Simulation summary

With DFT-PBEsol, we obtain for As5 P1 Ta6 (space group P-62m, hexagonal) a heat of formation of -0.67 eV per atom.